Compound	Method	Remark	Result
amorphous indium-aluminum-zinc oxide with a cation ratio of In:Al:Zn = 3:1:2	DD-RSH-CAM (Thomas-Fermi range)	a learned potential made the glass; not checked against measurements; this method's gaps are too wide, to judge by measurements on In-Ga-Zn oxides; larger cells give narrower gaps	calculated energy gap including band-tail states 4.16 eV
amorphous phase of CaMgSi₂O₆	r2SCAN on r2SCAN+rVV10 cells	a learned potential made the glass	calculated electronic gap with band tails included 4.80 eV
silicon-rich hydrogenated amorphous silicon nitride (SiN:H) with 13% H	PBEsol on r2SCAN+rVV10 cells	the glass is a bond-switching model	calculated electronic gap with band tails included 2.21 eV
amorphous phase of Nb₂O₅	HSE06 on r2SCAN+rVV10 cells	a learned potential made the glass	calculated electronic gap with band tails included 4.12 eV